Calculated properties

Crystal	Functional	Y-F internuclear distance to the outgoing ligand in the undissociated reactant [Å]	Overall Wiberg-Mayer bond order between the leaving ligand and the rest of the complex	Relaxed force constant of the dissociating bond [N/m]	Total Bader charge of the departing ligand in the reactant complex [e]	Electronic bond dissociation energy without fragment relaxation [kJ/mol]
gas-phase reaction YF2 → YF + F	PBE0-D3(BJ)	1.958	0.84	328	-0.78	622